{"formula": "Ti4GaC2P", "sg": "P-6m2", "xc": "r²SCAN", "resistivity from phonons at 300 K (in the basal plane) [μΩ cm]": 20.46, "resistivity from phonons at 300 K (along c) [μΩ cm]": 51.83, "electron-phonon coupling constant λ": 0.381, "electrons' mean free path at 300 K [nm]": 5.264}
{"formula": "GaAl4Sb3As2", "sg": "R3m", "xc": "r²SCAN", "remark": "without LO-TO splitting", "top optical phonon [cm-1]": 367}
{"formula": "MgNb2Ni3", "sg": "P4/mmm", "xc": "HSEsol", "lowest optical phonon at the zone centre (negative if imaginary) [cm⁻¹]": 97.79}
{"formula": "ordered InP0.8Sb0.2", "sg": "Cm", "xc": "r²SCAN", "lowest optical phonon at the zone centre (negative if imaginary) [cm⁻¹]": 43.80}
{"formula": "YGa2Ge2", "sg": "I4/mmm", "xc": "optB88-vdW", "density of states within about 0.2 eV of the Fermi level [states/eV per atom]": 0.356}
{"formula": "ordered Hg0.25Zn0.75Te", "sg": "P-43m", "xc": "EV93", "birefringence (extraordinary less ordinary index)": 0.000}
{"formula": "NbAu", "sg": "P4/nmm", "xc": "GGA-PBEsol", "remark": "without LO-TO splitting", "top optical phonon [cm-1]": 237}
{"formula": "Ba3Sc4O9", "sg": "R-3", "case": "+3% biaxial strain in the (11-20) plane", "xc": "r²SCAN", "mean in-plane stress, positive in tension [GPa]": 7.539}
{"formula": "CsPbSbBr6", "sg": "P312", "xc": "MS2", "calculated smallest direct gap [eV]": 2.958}
{"formula": "orthorhombic tridymite (silica)", "sg": "C222_1", "case": "-3% uniaxial deformation along [001]", "xc": "MACE-MPA-0 (machine-learned potential)", "energy relative to the unstrained cell [meV/atom]": 2.880, "uniaxial stress, positive in tension [GPa]": -1.961}
{"formula": "Heusler ScCu2In", "sg": "Fm-3m", "case": "(001) biaxial strain, ε = -2%", "xc": "r²SCAN", "lowest optical phonon at the zone centre (negative if imaginary) [cm⁻¹]": 118.4}
{"formula": "Ni2AuCd", "sg": "P4/mmm", "case": "-1% uniaxial deformation along [100]", "xc": "GGA-PBEsol", "volume [Å³/atom]": 13.9}